{"compound": "hexagonal CmF3", "space_group": "P6_3/mmc, no. 194", "method": "DFT-r2SCAN", "volumetric mass density [g/cc]": 9.80, "energy above the convex hull of competing phases [meV atom⁻¹]": 34, "E_coh [eV atom⁻¹]": 5.84}
{"compound": "hexagonal BeGeTi", "space_group": "P6_3/mmc, no. 194", "method": "DFT-r2SCAN", "volumetric mass density [g/cc]": 5.40, "energy above the convex hull of competing phases [meV atom⁻¹]": 26, "E_coh [eV atom⁻¹]": 4.58, "electronic DOS g(EF) [per eV per atom]": 0.22}